Computed values

Task: estimate the revPBE0+SOC result for monoclinic BeCuGaS$_{3}$ (Cm) (lattice fixed to that of BeCuGaSe$_{3}$).
Answer: lowest optical phonon at the zone centre (negative if imaginary) 57.24 cm⁻¹